Calculations on trigonal Ba3FeBi2O9 (P-3m1) with DFT-r2SCAN yield a net magnetic moment μ of 0.30 μB per atom.
Calculations on orthorhombic TiAg (Pmma) (-2.4% equibiaxial strain in (010)) with DFT-HSE06 yield a net magnetic moment μ of 0.76 μB per atom.
With BLYP, we obtain for tetragonal LaTiO (P4/nmm) a net magnetic moment μ of 0.12 μB per atom.
Calculations on FeCo2PtN (P4/mmm) with DFT-r2SCAN yield a net magnetic moment μ of 1.32 μB per atom.
Calculations on copper(II) molybdate-III with DFT-r2SCAN (remark: not the ground state; doubtful: two programs disagree under PBEsol) yield a net magnetic moment μ of 0.17 μB per atom.
With DFT-PBEsol, we obtain for tetragonal VGeO4 (I-4) (uniaxial strain ∥ [001]: -2%) a net magnetic moment μ of 0.17 μB per atom.
Calculations on cubic nickel monoxide (Fm-3m) with LDA+U (remark: not the ground state) yield a net magnetic moment μ of 1.00 μB per atom.
With WC, we obtain for tetragonal Mn2FeAl (P4/mmm) (constrained to the Mn2FeGa lattice) a net magnetic moment μ of 1.40 μB per atom.